{"formula": "porous organosilicate glass (SiCOH) with two methyl groups to three Si (modelled as Si27C18O45H54)", "case": "reaction Si-O + H2S → Si-SH + H-O of one molecule with one Si-O bond, at one 1.62 Å bond picked as typical, with the attacked Si bonded to 3 O and 1 C, and the leaving O to 2 Si at an angle of 141° to the bond", "xc": "r²SCAN+rVV10", "remark": "this method missed its lab check on reaction energies; the glass is a bond-switching model", "reaction free energy ΔG (T = 25 °C, p = 1 bar for each gas) [eV]": 1.27, "reaction free energy ΔG (T = 400 °C, p = 1 bar for each gas) [eV]": 1.84, "reaction free energy ΔG (T = 900 °C, p = 1 bar for each gas) [eV]": 2.53}